Computed values

formula	system	method	remark	result
dissociation of adsorbed Al(CH3)3I into adsorbed Al(CH3)2I and CH3 on the (101) surface of θ-CuAl2, Al/Cu-terminated	-	optB88-vdW//rev-vdW-DF2	this method puts whole depositions too far uphill; an adsorbate has partly split	reaction energy at infinite separation of the adsorbed species -0.49 eV
4H-CSi	Al_C defect, 4H polytype, hexagonal (h) C site, charge +4, 1 unpaired electron, Al relaxed off the site, like an interstitial beside a vacancy, no free-carrier scattering, 1e20 defects/cm³	r2SCAN + T-matrix and Boltzmann transport	this method missed its lab check on dopants that give free carriers; leaves out scattering by the defect's spin or reorientation; rough, as its electronic state depends on the k-points	average phonon-defect scattering rate at 2 THz due to the mass difference only 0.021 ns⁻¹; average phonon-defect scattering rate at 3 THz due to the mass difference only 0.11 ns⁻¹; average phonon-defect scattering rate at 4 THz due to the mass difference only 0.38 ns⁻¹; average phonon-defect scattering rate at 6 THz due to the mass difference only 2.5 ns⁻¹; average phonon-defect scattering rate at 8 THz due to the mass difference only 15 ns⁻¹; average phonon-defect scattering rate at 12 THz due to the mass difference only 11 ns⁻¹
tellurantimony (Sb2Te3)	Ag_Sb defect	r2SCAN+rVV10 with HSE06 band edges	a further charge may be stable; this method missed its lab check	q_max (stable charge states) 0.00 e; lower end of the stable charge-state range -2 e
amorphous mixed oxide of indium, gallium and zinc in the atomic proportions 2:3:1	O atom (neighbours Ga at 1.92 Å (which has 4 O), Ga at 2.15 Å (5 O), In at 2.17 Å (5 O), In at 2.26 Å (6 O)), defect-free, quenched sample 7, 1 eV broadening, energy scale calibrated to ZnO's measured peak	r2SCAN with half a core hole	not checked against measurements; a learned potential made the glass	O K-edge absorption intensity at the top of peak 1 of 4 (as a cross section) 1.03 Mb; O K-edge absorption cross section at the 2nd of 4 peaks 0.93 Mb; oxygen K-edge X-ray absorption cross section at peak 3 of 4 1.01 Mb; cross section at the 4th of 4 maxima in the O K-edge XANES 0.50 Mb
Al(N(CH3)2)Cl2 on the Al/Ru-terminated RuAl(110) surface	-	RPBE//rev-vdW-DF2	the same calculation in rev-vdW-DF2 missed its lab check on binding energies	Gibbs free energy change on adsorption (harmonic) at 200 °C and 10 Pa 0.26 eV; Gibbs free energy change on adsorption (harmonic) at 300 °C and 10 Pa 0.55 eV; Gibbs free energy change on adsorption (harmonic) at 400 °C and 10 Pa 0.84 eV
reaction Cr(CO)5(PF3)(g) → Cr(CO)4(PF3)(g) + CO(g)	-	B2GP-PLYP-D3(BJ)//ωB97X-D3(BJ)	not checked against measurements	bond strength (BDE, 0 K) 2.13 eV
a-InZnO (In:Zn = 1:1)	O atom (neighbours Zn at 2.03 Å (which has 4 O), In at 2.18 Å (4 O), In at 2.42 Å (5 O), In at 2.42 Å (6 O); 2.07 Å from the defect) at an O vacancy (charge +2; the missing O was bonded to 1 In and 2 Zn; nearest metals Zn at 2.0 Å, Zn at 2.1 Å, In at 2.2 Å, Zn at 3.4 Å and Zn at 3.6 Å)	r2SCAN with a full core hole	such values missed their lab check; a learned potential made the glass	shift in the O K-edge absorption threshold with respect to the same atom without the defect -1.15 eV; O K-edge XAS centroid shift vs. the same atom in the defect-free structure -0.72 eV
bare Cu(110) surface	ordered monolayer of the phosphonic acid C12H27O3P (R-PO(OH)2 → RPO3H* + ½ H2, R = dodecyl)	rev-vdW-DF2	this kind of calculation missed its lab check	surface coverage that minimizes the energy per molecule (out of 3.19, 3.72 and 4.46) 4.46 molecules/nm²